TiSnO4 (I-4m2) by HSE06 (remark: doubtful: it includes the strain energy of another functional's geometry) -> energy of mixing from TiO2 and SnO2 in the I41/amd structure 40.42 meV/atom
TiSn₃O₈ (C222, #21) by rigid-ion Morse (force field) -> energy of mixing from TiO2 and SnO2 in the I41/amd structure 7.075 meV/atom
Ti₃SnO₈ (C222, #21) by AM05 -> energy of mixing from TiO2 and SnO2 in the I41/amd structure 27.94 meV/atom